Calculated properties

LaScNb2O8 in I-4, +3% uniaxial strain along [001], other dimensions held by MACE-MPA-0 (machine-learned potential) → ΔE vs. the undeformed cell 5.024 meV/atom, applied uniaxial stress (σ > 0 for tension) 3.939 GPa
BaPbZr2O6 in I4mm, -0.8% biaxial strain in the (001) plane by PET-OMAD-S (machine-learned potential) → ΔE vs. the undeformed cell 1.559 meV/atom, direction-averaged in-plane stress σ$_{ip}$ (positive for tension) -2.132 GPa